crystal, symmetry, system, theory, result
WMoO₆, "P4mm, #99", "point defect N_{O} (next to 1 W), dopant: N, 8.33%", GGA-PBEsol, lattice constant a 5.322 Å; lattice constant c 3.967 Å; mean distance from the doped site to its nearest neighbour 1.808 Å; change in volume per atom 0.763 %
Ge₄Si, "Cm, #8", -, GGA-PBE, lattice constant a 6.983 Å; lattice constant b 4.032 Å; lattice constant c 16.62 Å
Ge₃SiO₈, "Cmmm, #65", -, GGA-PBE, lattice constant a 6.248 Å; lattice constant b 6.269 Å; lattice constant c 5.723 Å
Mo2SSe3, P3m1, -, PBE+D3(BJ), lattice constant a 3.245 Å; lattice constant c 12.57 Å
AlGaF6, P4/mmm, -, GGA-PBEsol, lattice constant a 5.264 Å; lattice constant c 3.741 Å
Ta2CuS4, P3m1, -, PBE+D3(BJ), lattice constant a 3.328 Å; lattice constant c 12.53 Å
Sr2TiRuO6, I4/m, "F substituting for O (6-fold site), 8.33% F", GGA-PBEsol, lattice constant a 5.507 Å; lattice constant c 7.902 Å; mean distance from the doped site to its 2 nearest neighbours 2.084 Å; change in volume per atom 1.151 %
ZrMo2, I41/amd, under -0.8% of biaxial strain in the (001) plane, GGA-PBEsol, lattice constant a 5.282 Å; lattice constant c 7.603 Å